First-principles data

Crystal  Space group  Case  Method  Remark  Result
TiN(001)/monoclinic HfO2(010)/TiN(001) capacitor with excess oxygen (7.5 atoms/nm²)  -  O atom (bonded to 2 Ti at 1.73 to 2.19 Å and 1 Hf at 2.10 Å; 3.0 Å from the defect's centre; 2.1 Å into the monoclinic HfO2(010) from the electrode's outer plane) at Al on Hf's site (3.4 Å into the monoclinic HfO2(010) from the electrode's outer plane) in a stack  LAK ΔSCF on r²SCAN geometries  atoms' shifts narrowly missed their lab check; one small model of the interface; the oxide's binding energies are probably too high  O 1s binding energy relative to the Fermi level, calibrated to one measured line 529.74 eV
Al2O3 on InAs(001) (In-term.)  -  Al atom (bonded to 5 O at 1.78 to 1.98 Å; 6.2 Å into the amorphous Al2O3 from the interface) in a stack  hybrid DFT (HSE06)  one small model of the interface  Al IAO charge (ground state) 1.31 e
ZrO2  #137  tetragonal structure, in tension along [001], other stresses relaxed  DFT (r2SCAN)  not checked against measurements; approximate; only a few wavevectors were tested  Cauchy stress at the first lattice instability (elastic type) 8.14 GPa; tensile engineering strain at first instability 3.5 %
electron-induced loss of a singly charged oxygen cation from gas-phase FSO3H leaving neutral HOSFO and 2 free electrons  -  parent molecule: fluorosulfonic acid  B2GP-PLYP-D3(BJ)//ωB97X-D3(BJ)  not checked against measurements  thermochemical onset at 0 K 17.87 eV
(2×1)-reconstructed Si(100) surface with one Si–NH2 and one Si–H per dimer, all Si–NH2 on the same side of the row  -  surface N atom (bonded to 3 H and Si; donating an H bond to Cl, donating an H bond to N; 0.1 Å below the adsorbate-free surface's top heavy atom) beside reacted Cl2 (split into Cl (on Si) and Cl (with no bond to the surface)), at a coverage of 0.85/nm²  r²SCAN+rVV10  other products may be lower  minimum N–H bond length 1.02 Å; maximum N–H bond length 1.07 Å; bond length d(N-Si) 1.87 Å; H···Cl distance of the donated hydrogen bond 1.95 Å; H···N distance of the donated hydrogen bond 2.20 Å
a Si dangling bond (backed by two Si and one O) near the interface of Al2O3 on Si(001)  -  0.6 Å into the Si from interface 1, the upper (001) face of Si against Al2O3, total charge 0, reaction: Si• + NH3 → Si-NH2 + H  r²SCAN + harmonic transition-state theory  one path at one site in one model; the bonds that change differ from those named; the released atom ends up bonded, not free; only H's modes are counted; no tunnelling; not checked against measurements  hydrogen/deuterium rate ratio of the back reaction at 125 °C 2.1; hydrogen/deuterium rate ratio of the back reaction at 400 °C 1.7
InGaZnO4 (amorphous, low density, 5.53 g/cm³)  -  Ga atom (bonded to 4 O; 3.60 Å from the defect) at interstitial H (charge +1; as a hydroxyl; nearest metals In at 2.6 Å, In at 2.6 Å, In at 2.7 Å, Ga at 2.8 Å and Ga at 2.8 Å)  DFT (r2SCAN)  such values missed their lab check; a learned potential made the glass; includes a lasting rearrangement of the glass  gallium-71 quadrupolar coupling C_Q -25.0 MHz; EFG asymmetry parameter η 0.38
ruthenium thermal ALD on Ru(0001), precursor RuCl4, second reactant HI, third reactant H2  -  doses: 10 Pa for 2 s then 100 Pa for 10 s then 100 Pa for 10 s, with 5 s purges  a mean-field microkinetic model on optB88-vdW//rev-vdW-DF2 (worse than guessing on published processes)  this model missed its lab check; self-limited growth  net per-cycle Ru growth at 100 °C 1.0 atoms/nm²; net per-cycle Ru growth at 200 °C 2.5 atoms/nm²
homoepitaxial Ti cluster of 3 atoms on Ti(0001)  -  most stable horizontal arrangement  DFT-PBEsol  the program warned about an electronic state; the slab's magnetism may be an artefact  min. d(Ti–Ti), intracluster 2.74 Å; d_min(Ti_surf) 2.57 Å; total Hirshfeld spin moment of the cluster 0.0 μB; binding energy of the cluster to the surface, relative to the free cluster in the same frozen geometry (positive if bound) 11.23 eV
elementary step C2H2* → CHC* + H* on the Al-terminated (001) surface of θ-phase CuAl2 at a preadsorbed O coverage of 13.7 nm⁻²  -  simulation cell of 1.46 nm² in the surface plane  rev-vdW-DF2  this method missed its lab check on clean surfaces' barriers; the layer has a lower arrangement that the search missed; the surface itself rearranges; counts from the reactant's rearranged layer; may include a further rebuilding of the surface  ETS relative to the gas-phase reactant 0.61 eV; transition-state energy relative to that on the clean surface, both referenced to the gas phase 1.26 eV
amorphous WO3 with 4.1 OH per nm² (a model of tungsten's native oxide)  -  reaction C4H9S* + H2 → BuSH + H* at a full inhibitor layer of butanethiol (bound by BuSH + OH* → C4H9S* + H2O; 4.1 per nm²), 1.46 nm² cell, gas at 10 Pa  transition-state theory on rev-vdW-DF2//r²SCAN+rVV10  r2SCAN+rVV10 missed its lab check on layers' densities and losses; one patch of a glass that a learned potential made  log10 kr (reverse reaction, kr in s⁻¹) at 250 °C 7.7; log10 of the fraction of impinging molecules that react at 250 °C -16.9
amorphous Al2O3 surface bearing 7.2 OH groups per nm²  -  Mo(CO)6 adsorbed on a full inhibitor layer of CF3COOH (bound by CF3COOH + OH* → C2O2F3* + H2O; 3.6 per nm²), lateral cell area: 1.11 nm²  transition-state theory on rev-vdW-DF2//r²SCAN+rVV10  not checked against measurements; one patch of a glass that a learned potential made; the slab has a lower form; with estimated vibrations  log10 of the first-order rate constant for molecular desorption in s⁻¹ at 150 °C 12.3
β-Ga2O3  #12  point defect Cu_{Ga}, most favourable atomic arrangement for each defect charge  DD-r²SCAN  the supercell may bias an open shell's anisotropy; not checked against measurements  dE_f/dε for biaxial strain in the (001) plane, tension positive, q = 0 24 meV/%; ∂E_form/∂ε for [100] uniaxial loading with free lateral relaxation, tensile strain positive, charge 0 7 meV/%
GaN  -  point defect N_{i}, total magnetic moment 1 μB for q = 0 and 0 μB for q = -1  hybrid DFT (HSE06)  such values missed their lab check  relaxation energy in charge state 0, from the equilibrium geometry of charge state -1 0.72 eV; mean number of phonons emitted (Huang–Rhys factor) on relaxing in charge state 0 from the charge -1 geometry 13; effective phonon frequency ħΩ for charge state 0 in the 0/-1 configuration coordinate diagram 49 meV; relaxation energy in charge state -1, from the equilibrium geometry of charge state 0 0.72 eV; mean number of phonons emitted (Huang–Rhys factor) on relaxing in charge state -1 from the charge 0 geometry 14; effective phonon frequency ħΩ for charge state -1 in the 0/-1 configuration coordinate diagram 48 meV
half-monolayer (2×1) phase of O in triply coordinated sites on Mo(110)  -  C atom (bonded to 3 H and N; one of 2 alike) of intact adsorbed HNMe2, at a coverage of 0.89/nm²  r²SCAN+rVV10  -  bond length d(C-H) 1.09 Å; bond length d(C-N) 1.48 Å; height along the surface normal, measured from the adsorbate-free slab's topmost heavy atom 2.1 Å
gaseous Sn(allyl)Me3  -  name: (allyl)trimethyltin  binary-encounter-Bethe (BEB) theory on Hartree-Fock orbitals with an ωB97M-V threshold  not checked against measurements  total cross section for ionization by electron impact at 70 eV 20.3 Å²; total cross section for ionization by electron impact at 100 eV 19.5 Å²; total cross section for ionization by electron impact at 200 eV 15.1 Å²; total cross section for ionization by electron impact at 500 eV 8.67 Å²; total cross section for ionization by electron impact at 1000 eV 5.21 Å²
α-quartz SiO2  #154  point defect H_{i}, total magnetic moment 1 μB for q = 0 and 0 μB for q = -1  hybrid DFT (HSE06)  one charge is never the lowest (negative U); such values missed their lab check  relaxation energy in charge state 0, from the equilibrium geometry of charge state -1 2.57 eV; relaxation energy in charge state -1, from the equilibrium geometry of charge state 0 2.70 eV
wurtzite AlN  P63mc  Ca on Al's site, charge -1, no free-carrier scattering, 1e20 defects/cm³, averaged over directions  PBEsol (partly with r²SCAN force constants) + T-matrix and Boltzmann transport  the same calculation in r2SCAN missed its lab check on dopants that give free carriers; the defect's scattering is probably a little low  κph at T = 200 K 220 W m⁻¹ K⁻¹; κph at T = 400 K 114 W m⁻¹ K⁻¹; κph at T = 600 K 79.6 W m⁻¹ K⁻¹
aqueous conversion of [Hf(H3SiO4)(OH)(H2O)5]²⁺ (distorted pentagonal bipyramidal, singlet, ligand bound by 1 O, protonated at O ×3) to [Hf(H3SiO4)(OH)(H2O)6]²⁺ (dodecahedral, singlet, ligand bound by 1 O, protonated at O ×3)  -  balanced by liquid water; ligand, in any protonation state: silicate  ωB97M-V/SMD//B3LYP-D4 with no outer waters  not checked against measurements  standard-state Gibbs free energy change (25 °C) 7.7 kJ mol⁻¹
the aqueous cleavage of the Si-Si bond of SiH(SiH3)2-SiH3 (a cluster model of silicon) by water (helped by NH3)  -  3 further explicit waters, etchant at 1 mol/L, associative path  PBE0-D3(BJ)/SMD//B3LYP-D4  this method missed its lab check  G_rel of the product complex (25 °C, reference: infinitely separated reactants) -15.3 kJ mol⁻¹
an isolated pair of neutral N and Sr atoms  -  lowest electronic state found, spin-unrestricted  scalar-relativistic r²SCAN  -  total spin squared ⟨S²⟩ at an interatomic distance of 0.45 Å 0.76; total spin squared ⟨S²⟩ at an interatomic distance of 0.5 Å 0.75; total spin squared ⟨S²⟩ at an interatomic distance of 0.6 Å 0.75; total spin squared ⟨S²⟩ at an interatomic distance of 0.7 Å 0.75; total spin squared ⟨S²⟩ at an interatomic distance of 0.8 Å 0.75; total spin squared ⟨S²⟩ at an interatomic distance of 0.9 Å 0.75
hydroxylated (001) face of monoclinic-phase HfO2 bearing 7.6 bridging OH groups per square nanometer  -  surface O atom (bonded to H and 2 Hf, and to Hf of the adsorbate; level with the adsorbate-free surface's top heavy atom) beside the adsorbed product of the step O-H* + Hf(NEtMe)4 → O-Hf(NEtMe)3* + HNEtMe, at a coverage of 0.95/nm²  r²SCAN on r²SCAN+rVV10 geometries  the product may have lower forms  Bader atomic charge q(O) in the electronic ground state -1.33 e; Bader atomic charge q(O) in the core-hole final state, hole charge counted -0.87 e
the aqueous cleavage of the Zn-O bond of Zn(OH)(H2O)2-OZn(OH)(H2O)2 (a cluster model of an oxide of In, Ga, Zn or Sn, such as IGZO or ITO) by acid hydrolysis with H3O⁺  -  3 further explicit waters, etchant at 1 mol/L, hydrolysis  ωB97M-V/SMD//B3LYP-D4  this method missed its lab check; a structure keeps a stray imaginary mode; the metal has fewer neighbors than in many solids, so may react far more easily than its film; the metal may hold too few waters; ωB97M-V's barriers on metals are below measured ones; forms with a further bridge, which can be much lower, were left out  ΔG‡ at 25 °C (maximum rise in G from the reactants or any prior minimum) 28.6 kJ mol⁻¹; log10 of the Eyring rate constant per bond (s⁻¹) at 25 °C and 1 M etchant 7.8
amorphous In-Ga-Zn-O (In:Ga:Zn = 10:1:1)  -  O atom (bonded to 3 In; 3.98 Å from the defect) at an O vacancy (charge +2; the missing O was bonded to 4 In; nearest metals In at 2.1 Å, In at 2.3 Å, In at 2.7 Å, In at 2.9 Å and In at 3.2 Å)  LAK on r²SCAN geometries  such values missed their lab check; a learned potential made the glass  nuclear quadrupole coupling constant C_Q of ¹⁷O 3.28 MHz
gas-phase reaction AlH2(MeCp) → AlH3 + cyclo[C(CH2)CHCHCHCH]  -  -  rev-vdW-DF2//PBE0-D3(BJ)  the same calculation in ωB97M-V missed its lab check  reaction enthalpy ΔrH at T = 298 K 187.4 kJ mol⁻¹
tetragonal (P42/nmc) ZrO2 with La on 6.25% of the cation sites, Si on 3.12% of the cation sites and compensating vacancies on 1.56% of the O sites  -  stress-free, one quasi-random Zr29La2SiO63 cell  r²SCAN+rVV10  -  O effective coordination number 3.2; average first-shell bond length of O 2.129 Å
Σ11 (441)/(-2-25)[1-10] asymmetric tilt grain boundary in bcc W  -  -  PBEsol with spin–orbit coupling + Landauer transport  the same calculation in r2SCAN missed its lab check  specific resistance (resistance × area) 1.97 fΩ m²; average reflection probability R for electrons incident from the (441) grain 59.8 %; average reflection probability R for electrons incident from the (-2-25) grain 61.1 %; conductance per area from the Landauer formula 0.3072 ×10¹⁵ S/m²
gas-phase abstraction Ru(PhEt)(chd) + OH → Ru(cyclo[C(CH2CH2)CHCHCHCHCH])(chd) + H2O  -  PhEt: ethylbenzene, chd: 1,3-cyclohexadiene  transition-state theory with Eckart tunneling on PBE0-D3(BJ)//ωB97X-D3(BJ)  not checked against measurements; overstated, as the saddle lies below the reactants  log₁₀ of the second-order rate constant (cm³ molecule⁻¹ s⁻¹) in the infinite-pressure limit at 100 °C -11.5; log₁₀ of the second-order rate constant (cm³ molecule⁻¹ s⁻¹) in the infinite-pressure limit at 200 °C -11.9; log₁₀ of the second-order rate constant (cm³ molecule⁻¹ s⁻¹) in the infinite-pressure limit at 300 °C -12.1; log₁₀ of the second-order rate constant (cm³ molecule⁻¹ s⁻¹) in the infinite-pressure limit at 400 °C -12.3
amorphous In-Ga oxide (In:Ga = 1:1)  -  Ga atom (bonded to 4 O; 3.11 Å from the defect) at an O vacancy holding one H (charge +1; as H on metal; the missing O was bonded to 2 In and 1 Ga; nearest metals Ga at 1.7 Å, In at 2.1 Å, In at 2.8 Å, Ga at 3.1 Å and Ga at 3.2 Å)  HSE06 on r²SCAN geometries  such values missed their lab check; a learned potential made the glass  gallium-71 quadrupolar coupling C_Q 12.8 MHz
amorphous In-Ga-Zn-O (In:Ga:Zn = 4:2:3)  -  O atom (bonded to 3 In and 1 Zn; 3.32 Å from the defect) at an O vacancy (charge +2; the missing O was bonded to 2 In, 1 Ga and 1 Zn; nearest metals Zn at 2.0 Å, In at 2.2 Å, Ga at 2.3 Å, In at 2.6 Å and Zn at 3.1 Å)  HSE06 on r²SCAN geometries  such values missed their lab check; a learned potential made the glass  nuclear quadrupole coupling constant C_Q of ¹⁷O 3.87 MHz
cyclo[CH2CH2CH2CH2CH] adsorbed on Si-terminated ZrSi2(021) (axes c < a < b)  -  -  RPBE//rev-vdW-DF2  the same calculation in rev-vdW-DF2 missed its lab check  E_f (vs. CH4(g), H2(g)) 4.41 eV
ScCp2Cl dechlorination (ScCp2Cl* + Al(CH3)3* → ScCp2* + Al(CH3)3Cl*) over Al/Sc-terminated Al3Sc(111)  -  -  RPBE//rev-vdW-DF2  a lower path, on which other bonds change too, may exist; only an estimate, as no saddle converged; the top lies below the separated reactants or products  ΔE‡ from the separately adsorbed reactants 0.71 eV